Calculated properties

Compound & Symmetry & Theory & Result \\
\hline
NaCdInBr4 & P21/m & r2SCAN+rVV10 & mean Bader charge (Na) 0.89 e; mean Bader charge (Cd) 0.98 e; mean Bader charge (In) 0.77 e; mean Bader charge (Br) -0.66 e \\
trigonal Fe₇Ni₂ & P-3m1 & DFT-r2SCAN & mean Bader charge (Fe) 0.12 e; mean Bader charge (Ni) -0.41 e \\